Simulation summary

* Ba4PdAu in C2/c, (001) surface, 6.4 Å film: r2SCAN DOS within ~0.2 eV of EF 0.950 states/eV per atom
* orthorhombic PtLaGe2 in Cmcm: HSE06 DOS within ~0.2 eV of EF 0.293 states/eV per atom
* IrRh3 in I4/mmm, (100) surface, 7.6 Å film: r2SCAN DOS within ~0.2 eV of EF 1.789 states/eV per atom
* monoclinic La6P5S(010) surface in C2/m, d_slab = 6.3 Å: HSE06 DOS within ~0.2 eV of EF 0.300 states/eV per atom
* alpha-NiS: r2SCAN DOS within ~0.2 eV of EF 0.642 states/eV per atom
* η-Ti3N2(11-20) surface, d_slab = 7.5 Å: LDA DOS within ~0.2 eV of EF 0.655 states/eV per atom
* tetragonal ScYSi in I4/mmm: LDA (VWN) DOS within ~0.2 eV of EF 1.339 states/eV per atom
* tetragonal HgPt(110) surface in P4/mmm, d_slab = 16.8 Å: r2SCAN (remark: doubtful) DOS within ~0.2 eV of EF 0.312 states/eV per atom
* CoPd2 in Immm, (110) surface, 10.9 Å film: rMS-RPBEl DOS within ~0.2 eV of EF 0.711 states/eV per atom, spin polarization near the Fermi level -52.56 %, largest atomic spin magnetic moment 2.256 μ_B
* rhombohedral AlZnPdBa in R3m: HSE06 DOS within ~0.2 eV of EF 0.552 states/eV per atom, mean Fermi speed 5.863 10⁵ m/s
* trigonal Cu2Ni7(11-20) surface in P-31m, d_slab = 4.3 Å: HSE06 (remark: doubtful: the cells may be in different spin or electronic states, so their differences needn't come from the stated change) DOS within ~0.2 eV of EF 0.229 states/eV per atom, spin polarization near the Fermi level 19.25 %, largest atomic spin magnetic moment 0.983 μ_B
* hexagonal CuUGe(11-20) surface in P-6m2, d_slab = 6.1 Å: HSE06 DOS within ~0.2 eV of EF 0.324 states/eV per atom, spin polarization near the Fermi level -2.11 %, largest atomic spin magnetic moment 2.614 μ_B
* tetragonal Al3Sc2La(110) surface in P4/mmm, d_slab = 9.8 Å: HSE06 DOS within ~0.2 eV of EF 0.317 states/eV per atom
* rhombohedral Eu2PBr(10-10) surface in R-3m, d_slab = 3.6 Å: PBEsol (remark: doubtful) DOS within ~0.2 eV of EF 2.383 states/eV per atom
* monoclinic Zn2Ni4Y2La(010) surface in C2/m, d_slab = 6.2 Å: vdW-DF3-opt1 DOS within ~0.2 eV of EF 0.730 states/eV per atom
* monoclinic Ni5Pt2(001) surface in C2/m, d_slab = 11.3 Å: r2SCAN DOS within ~0.2 eV of EF 1.059 states/eV per atom, spin polarization near the Fermi level -70.93 %, largest atomic spin magnetic moment 1.034 μ_B
* InAg2, (101) surface slab, approx. thickness: 8 Å, orientation: {610} (parent cubic basis), substitution: Bi for outermost In: BEEF-vdW DOS within ~0.2 eV of EF 0.375 states/eV per atom
* Sr2In3 in Fdd2, (100) surface, 8.5 Å film: PBEsol DOS within ~0.2 eV of EF 0.853 states/eV per atom
* Cu2MnRb2Te4, (110) surface slab, with a thickness of about 8 Å, orientation given in the ordered crystal's own axes: PBEsol (remark: doubtful) DOS within ~0.2 eV of EF 0.251 states/eV per atom, spin polarization near the Fermi level 65.51 %
* orthorhombic TiNi(010) surface in Pnma, d_slab = 4.1 Å: mBEEF DOS within ~0.2 eV of EF 1.033 states/eV per atom
* orthorhombic Sc2SbSe(100) surface in Pnma, d_slab = 13.5 Å: r2SCAN DOS within ~0.2 eV of EF 0.516 states/eV per atom
* tetragonal Co2CaP2(100) surface in P4/nmm, d_slab = 15.4 Å: HSE06 DOS within ~0.2 eV of EF 0.309 states/eV per atom
* LaFeSi2 in Cmcm, (100) surface, 4.1 Å film: BEEF-vdW DOS within ~0.2 eV of EF 0.879 states/eV per atom
* Ba5Ca, (10-10) film, about 13 Å thick ({11-20} on the underlying hexagonal axes), with La for the outermost Ba: SOGGA DOS within ~0.2 eV of EF 1.884 states/eV per atom
* Sn4Pd2Ir, (10-11) surface slab, ca. 11 Å thick, in the ordered crystal's own setting, outermost Sn sites occupied by Ga: v2-sregTM DOS within ~0.2 eV of EF 0.379 states/eV per atom
* cubic Al2CoRh(110) surface in Fm-3m, d_slab = 4.1 Å: PBEsol DOS within ~0.2 eV of EF 0.830 states/eV per atom
* LaRu2SiAs in I4mm: HSE06 DOS within ~0.2 eV of EF 0.339 states/eV per atom
* orthorhombic IrHf2Si2(100) surface in Immm, d_slab = 5.6 Å: HSE06 DOS within ~0.2 eV of EF 0.449 states/eV per atom
* AlGa3Ba, (100) surface slab, thickness ~11 Å, In replacing the outermost Al atoms: r2SCAN (remark: doubtful) DOS within ~0.2 eV of EF 0.477 states/eV per atom
* tetragonal Hf4MgN5(001) surface in I4/m, d_slab = 8.9 Å: HSE12s DOS within ~0.2 eV of EF 0.160 states/eV per atom
* trigonal Cr2SbTe6(11-20) surface in P-31m, d_slab = 14.0 Å: HSE06 (remark: not the ground state) DOS within ~0.2 eV of EF 0.288 states/eV per atom, spin polarization near the Fermi level 25.75 %, largest atomic spin magnetic moment 3.179 μ_B
* trigonal AgIr2Mg6(0001) surface in P-3m1, d_slab = 8.5 Å: r2SCAN DOS within ~0.2 eV of EF 0.309 states/eV per atom